First-principles data

Formula & Space group & System & experiment & Theory & Remark & Result \\
\hline
HfV2O6 & Pbcn & temperature: 300 & - & Boltzmann equation in the hybrid HSE06 & without scattering by spins & directionally averaged HSE06 κL at room temperature 3.14 W/m-K; HSE06 Boltzmann-transport lattice thermal conductivity κl along the poorest-conducting direction at room temperature 2.85 W/m-K; HSE06 Boltzmann-transport lattice thermal conductivity anisotropy (highest/lowest direction) at room temperature 1.26 \\
BaO₈P₂Ti & No. 15 & temperature: 300 & - & Boltzmann equation in the hybrid HSE06 & - & directionally averaged HSE06 κL at room temperature 1.73 W/m-K; HSE06 Boltzmann-transport lattice thermal conductivity κl along the poorest-conducting direction at room temperature 1.08 W/m-K; HSE06 Boltzmann-transport lattice thermal conductivity anisotropy (highest/lowest direction) at room temperature 2.28; HSE06 mean relative line width of the phonon modes at room temperature from the Peierls-Boltzmann equation 3.87 %; fractional contribution of the wave-like channel to κph at room temperature (BTE, HSE06 force constants) 25.60 % \\
MoO₆Sc₂ & No. 150 & temperature: 300 & - & Boltzmann equation in the hybrid HSE06 & - & directionally averaged HSE06 κL at room temperature 2.81 W/m-K; HSE06 Boltzmann-transport lattice thermal conductivity κl along the poorest-conducting direction at room temperature 2.76 W/m-K; HSE06 Boltzmann-transport lattice thermal conductivity anisotropy (highest/lowest direction) at room temperature 1.03; HSE06 mean relative line width of the phonon modes at room temperature from the Peierls-Boltzmann equation 4.44 %; fractional contribution of the wave-like channel to κph at room temperature (BTE, HSE06 force constants) 28.63 % \\
CdGaSbTe & Pmn21 & temperature: 300 & - & Boltzmann equation in the hybrid HSE06 & - & directionally averaged HSE06 κL at room temperature 6.25 W/m-K; HSE06 Boltzmann-transport lattice thermal conductivity κl along the poorest-conducting direction at room temperature 5.22 W/m-K; HSE06 Boltzmann-transport lattice thermal conductivity anisotropy (highest/lowest direction) at room temperature 1.40; HSE06 mean relative line width of the phonon modes at room temperature from the Peierls-Boltzmann equation 1.03 %; fractional contribution of the wave-like channel to κph at room temperature (BTE, HSE06 force constants) 0.87 % \\
defect chalcopyrite mercury thiogallate & - & temperature: 300 & - & Boltzmann equation in the hybrid HSE06 & - & directionally averaged HSE06 κL at room temperature 3.15 W/m-K; HSE06 Boltzmann-transport lattice thermal conductivity κl along the poorest-conducting direction at room temperature 3.08 W/m-K; HSE06 Boltzmann-transport lattice thermal conductivity anisotropy (highest/lowest direction) at room temperature 1.03; HSE06 mean relative line width of the phonon modes at room temperature from the Peierls-Boltzmann equation 1.74 %; fractional contribution of the wave-like channel to κph at room temperature (BTE, HSE06 force constants) 2.35 % \\
AgCd₂InS₄ & No. 31 & temperature: 300 & - & Boltzmann equation in the hybrid HSE06 & - & directionally averaged HSE06 κL at room temperature 3.45 W/m-K; HSE06 Boltzmann-transport lattice thermal conductivity κl along the poorest-conducting direction at room temperature 3.34 W/m-K; HSE06 Boltzmann-transport lattice thermal conductivity anisotropy (highest/lowest direction) at room temperature 1.08; HSE06 mean relative line width of the phonon modes at room temperature from the Peierls-Boltzmann equation 1.78 %; fractional contribution of the wave-like channel to κph at room temperature (BTE, HSE06 force constants) 3.22 % \\
Sc2SiS & I41/amd & temperature: 300 & - & Boltzmann equation in the hybrid HSE06 & without scattering by electrons; metallic, and in good metals electrons carry most of the heat; the lattice part leaves out scattering by electrons, so may be too high & directionally averaged HSE06 κL at room temperature 26.56 W/m-K; HSE06 Boltzmann-transport lattice thermal conductivity κl along the poorest-conducting direction at room temperature 19.59 W/m-K; HSE06 Boltzmann-transport lattice thermal conductivity anisotropy (highest/lowest direction) at room temperature 1.53 \\
CuGaHg₂S₄ & No. 121 & temperature: 300 & - & Boltzmann equation in the hybrid HSE06 & - & directionally averaged HSE06 κL at room temperature 1.56 W/m-K; HSE06 Boltzmann-transport lattice thermal conductivity κl along the poorest-conducting direction at room temperature 1.18 W/m-K; HSE06 Boltzmann-transport lattice thermal conductivity anisotropy (highest/lowest direction) at room temperature 1.48; HSE06 mean relative line width of the phonon modes at room temperature from the Peierls-Boltzmann equation 4.49 %; fractional contribution of the wave-like channel to κph at room temperature (BTE, HSE06 force constants) 8.65 % \\
ZnAlON & Pca21 & temperature: 300 & - & Boltzmann equation in the hybrid HSE06 & - & directionally averaged HSE06 κL at room temperature 28.67 W/m-K; HSE06 Boltzmann-transport lattice thermal conductivity κl along the poorest-conducting direction at room temperature 24.72 W/m-K; HSE06 Boltzmann-transport lattice thermal conductivity anisotropy (highest/lowest direction) at room temperature 1.31; HSE06 mean relative line width of the phonon modes at room temperature from the Peierls-Boltzmann equation 0.82 %; fractional contribution of the wave-like channel to κph at room temperature (BTE, HSE06 force constants) 0.78 % \\
CuGeAsTe & Pmn21 & temperature: 300 & - & Boltzmann equation in the hybrid HSE06 & without scattering by electrons; metallic, and in good metals electrons carry most of the heat; the lattice part leaves out scattering by electrons, so may be too high & directionally averaged HSE06 κL at room temperature 8.73 W/m-K; HSE06 Boltzmann-transport lattice thermal conductivity κl along the poorest-conducting direction at room temperature 7.67 W/m-K; HSE06 Boltzmann-transport lattice thermal conductivity anisotropy (highest/lowest direction) at room temperature 1.39 \\
monticellite (calcium magnesium orthosilicate) & - & temperature: 300 & thermal conductivity 3.18 W/(m K) (monticellite, 298 K) & Boltzmann equation in the hybrid HSE06 & - & directionally averaged HSE06 κL at room temperature 5.96 W/m-K; HSE06 Boltzmann-transport lattice thermal conductivity κl along the poorest-conducting direction at room temperature 4.43 W/m-K; HSE06 Boltzmann-transport lattice thermal conductivity anisotropy (highest/lowest direction) at room temperature 1.52; HSE06 mean relative line width of the phonon modes at room temperature from the Peierls-Boltzmann equation 1.74 %; fractional contribution of the wave-like channel to κph at room temperature (BTE, HSE06 force constants) 7.37 % \\
NiO₆SeZn₂ & No. 146 & temperature: 300 & - & Boltzmann equation in the hybrid HSE06 & without scattering by spins & directionally averaged HSE06 κL at room temperature 4.87 W/m-K; HSE06 Boltzmann-transport lattice thermal conductivity κl along the poorest-conducting direction at room temperature 3.57 W/m-K; HSE06 Boltzmann-transport lattice thermal conductivity anisotropy (highest/lowest direction) at room temperature 1.55 \\
O₃TiV & No. 148 & temperature: 300 & - & Boltzmann equation in the hybrid HSE06 & without scattering by spins & directionally averaged HSE06 κL at room temperature 14.08 W/m-K; HSE06 Boltzmann-transport lattice thermal conductivity κl along the poorest-conducting direction at room temperature 13.65 W/m-K; HSE06 Boltzmann-transport lattice thermal conductivity anisotropy (highest/lowest direction) at room temperature 1.09 \\
Sn₅Te₆ & No. 12 & temperature: 300 & - & Boltzmann equation in the hybrid HSE06 & without scattering by electrons; metallic, and in good metals electrons carry most of the heat; the lattice part leaves out scattering by electrons, so may be too high & directionally averaged HSE06 κL at room temperature 1 W/m-K; HSE06 Boltzmann-transport lattice thermal conductivity κl along the poorest-conducting direction at room temperature 0.86 W/m-K; HSE06 Boltzmann-transport lattice thermal conductivity anisotropy (highest/lowest direction) at room temperature 1.51 \\
YScSe3 & Pnma & temperature: 300 & - & Boltzmann equation in the hybrid HSE06 & - & directionally averaged HSE06 κL at room temperature 1.5 W/m-K; HSE06 Boltzmann-transport lattice thermal conductivity κl along the poorest-conducting direction at room temperature 1.24 W/m-K; HSE06 Boltzmann-transport lattice thermal conductivity anisotropy (highest/lowest direction) at room temperature 1.35; HSE06 mean relative line width of the phonon modes at room temperature from the Peierls-Boltzmann equation 2.70 %; fractional contribution of the wave-like channel to κph at room temperature (BTE, HSE06 force constants) 20.00 % \\
Al₆C₃N₂ & No. 166 & temperature: 300 & - & Boltzmann equation in the hybrid HSE06 & - & directionally averaged HSE06 κL at room temperature 25.22 W/m-K; HSE06 Boltzmann-transport lattice thermal conductivity κl along the poorest-conducting direction at room temperature 23.02 W/m-K; HSE06 Boltzmann-transport lattice thermal conductivity anisotropy (highest/lowest direction) at room temperature 1.14; HSE06 mean relative line width of the phonon modes at room temperature from the Peierls-Boltzmann equation 1.24 %; fractional contribution of the wave-like channel to κph at room temperature (BTE, HSE06 force constants) 2.43 % \\